r²SCAN+rVV10 gives OF$_2$ in Aea2 a G-modulus of 4 GPa and an elastic modulus (E) of 10 GPa.